Simulation summary

* reaction CF3CO(g) → CF2CO(g) + F(g), parent molecule: trifluoroacetyl radical: PBE0-D3(BJ)//ωB97X-D3(BJ) (remark: not checked against measurements) bond strength (BDE, 0 K) 3.79 eV
* NiAl (space group Pm-3m), free-standing 1.21 nm thick (110) film, 6 atomic layers, with 8.6 N atoms/nm² adsorbed in an ordered layer on the top face, 300 K, current along [001]: r²SCAN (remark: not checked against measurements; the adsorbed layer is unstable against desorbing as molecules) ballistic conductance per unit width at E − E_F = -0.2 eV 12.0 G₀/nm, ballistic conductance per unit width at E − E_F = -0.1 eV 12.5 G₀/nm, ballistic conductance per unit width at E − E_F = +0.1 eV 11.6 G₀/nm, ballistic conductance per unit width at E − E_F = +0.2 eV 11.3 G₀/nm
* unimolecular decomposition of the free ZrCl4(AsH3) cation to Cl + ZrCl3(AsH3)⁺: ωB97M-V//ωB97X-D3(BJ) (remark: not checked against measurements) ΔE of dissociation at 0 K 1.66 eV
* amorphous In-Ga-Zn oxide (In:Ga:Zn = 5:1:3), O atom (bonded to 2 In and 2 Zn; to 3 In and 1 Zn without the defect; 1.59 Å from the defect) at an O vacancy holding one H (charge +1; as H on metal; the missing O was bonded to 3 In and 1 Zn; nearest metals Zn at 1.6 Å, In at 2.1 Å, In at 2.6 Å, Zn at 3.0 Å and In at 3.0 Å): r²SCAN (remark: not checked against measurements; a learned potential made the glass; without the cell's charged background, about 0.2 eV higher per unit of positive charge; with the core hole its sign may differ) O 1s BE shift (initial state only) vs. mean O BE of the defect-free film -0.25 eV, initial-state O 1s core-level binding energy shift relative to the same atom in the defect-free structure 0.05 eV
* amorphous ternary oxide containing gallium and zinc in a mole ratio of 1 to 1, O atom (neighbours Ga at 1.86 Å (which has 4 O), Ga at 1.91 Å (4 O), Zn at 1.97 Å (3 O); 2.43 Å from the defect) at an O vacancy (charge +1; the missing O was bonded to 1 Ga and 3 Zn; nearest metals Zn at 1.9 Å, Zn at 1.9 Å, Ga at 2.0 Å, Zn at 2.1 Å and Zn at 3.7 Å): r²SCAN (remark: a learned potential made the glass; this form is never the stable one in HSE06) local s spin magnetization inside the PAW sphere 0.009 electrons, n_p↑ − n_p↓ within the atomic PAW sphere 0.046 electrons
* bare NiSi(010), in the setting Pnma, whose b is the shortest axis, C atom (in C2H5Zn; bonded to 3 H and C) of reacted ZnEt2 (split into C2H5Zn (on Ni and Si) and C2H5 (on Si)), coverage 0.44 per nm²: r2SCAN ΔSCF on r2SCAN+rVV10 geometries (remark: not checked against measurements; the thin slab distorts; the surface is metastable, as it has a lower form; other products may be lower) C 1s binding energy plus adsorbate-free surface work function, minus the 1s binding energy of C bonded to 3 H and C in gaseous diethylzinc -1.45 eV, initial-state part of the C 1s shift (relative to C bonded to 3 H and C in gaseous ZnEt2, after adding the adsorbate-free surface's work function) 0.64 eV, final-state (screening) part of the C 1s shift (relative to C bonded to 3 H and C in gaseous ZnEt2, after adding the adsorbate-free surface's work function) -2.09 eV
* wurtzite AlN (space group P63mc), B on Al's site next to a vacancy of Al, charge 0, spin 3/2, about C1 symmetry, nucleus: N with 3 Al at 1.86 to 1.88 Å, 3.76 Å from the atom with the most spin: HSE06 ¹⁴N HFC principal value A_ii (lowest in magnitude) -0.19 MHz, nitrogen-14 hyperfine interaction tensor eigenvalue with the middle absolute value -0.23 MHz, largest-magnitude principal value of the ¹⁴N hyperfine tensor 31.2 MHz, core polarisation term of the ¹⁴N isotropic HFCC -10.5 MHz
* hydroxylated wurtzite ZnO(0001), with 5.6 bridging OH per nm², O atom (in HOZn; bonded to H and Zn, and to Zn of the surface; accepting an H bond from O) of the adsorbed product of the step O-ZnEt* + H2O → O-Zn(OH)* + C2H6 (earlier: ZnEt2 binds at O-H and loses Et as C2H6), coverage 0.92 per nm²: PBEsol ΔSCF on r2SCAN+rVV10 geometries (remark: not checked against measurements; the slab has an unscreened polarization field; the product may have lower forms) shift in O 1s core ionisation energy relative to oxygen attached to 2 H in H2O gas -5.24 eV
* bare Ru(0001) slab, reaction HfCp(NMe2)3 → C11H22HfN3* + H* (by C-H scission; HfCp(NMe2)3 = (cyclopentadienyl)tris(dimethylamido)hafnium) at a full inhibitor layer of HCOOH (bound by HCOOH → CHO2* + ½ H2; 7.6 per nm²), less one molecule per cell,, 1.57 nm² slab cell, gas phase at 10 Pa: transition-state theory on r2SCAN+rVV10 (remark: not checked against measurements; a product has no bond to the surface, and might desorb; an unconfirmed saddle; the inhibitors move aside, over an unknown barrier; with estimated vibrations) log10 of the rate constant of the reverse reaction in s⁻¹ at 250 °C 11.8
* amorphous InGaZnO4 cooled from the melt at 3 K/ps, O atom (bonded to 1 Ga and 3 Zn; 3.62 Å from the defect) at an O vacancy (charge 0; the missing O was bonded to 3 In and 1 Zn; nearest metals Zn at 1.7 Å, In at 1.8 Å, In at 2.6 Å, In at 3.1 Å and In at 3.3 Å): r²SCAN (remark: such values missed their lab check; a learned potential made the glass; the sign means little, as η is near 1) ¹⁷O QCC (C_Q) 2.76 MHz, quadrupolar asymmetry 0.96
* defect of charge +2 consisting of holes self-trapped as a peroxide in an amorphous oxide of indium, gallium and zinc in the atomic ratio 1:2:1, Fermi level at the conduction band minimum, against the perfect film: HSE06 (remark: a learned potential made the glass; not checked against measurements, and a related check on crystals missed) standard deviation over sites at the top of the valence band of the formation energy (charge +2) 0.47 eV
* MgZn2-type ScRu2: HSE06 (remark: not checked against measurements; this method has a lower state, which isn't used) product of bulk resistivity and electron mean free path for current along a, with constant mean free path 15.7 ×10⁻¹⁶ Ω m², (ρ₀λ)_c, constant mean free path 6.90 ×10⁻¹⁶ Ω m², (ρ₀λ)_avg, average over transport directions, constant mean free path 11.0 ×10⁻¹⁶ Ω m²